First-principles data

With DFT-r2SCAN, we obtain for monoclinic Cd1 Mg4 S6 Zn1 in C2/m, #12 (P = 10 GPa) a min. optical phonon freq. at Γ (imag. as negative) of 86.93 cm-1, a one-third of the trace of the high-frequency dielectric tensor of 5.791 and a directionally averaged long-wavelength refractive index of 2.406. Calculations on orthorhombic Ge1 V5 in Cmmm, #65 (P = 5 GPa) with DFT-PBEsol yield a min. optical phonon freq. at Γ (imag. as negative) of 128.6 cm-1. With DFT-PBEsol, we obtain for cubic Cu2 Sb1 in Fm3̄m, #225 a min. optical phonon freq. at Γ (imag. as negative) of 120.4 cm-1. Calculations on Mg1 O1 (shear strain of +3% between the [001] and [110] directions) with DFT-r2SCAN yield a min. optical phonon freq. at Γ (imag. as negative) of 397.2 cm-1.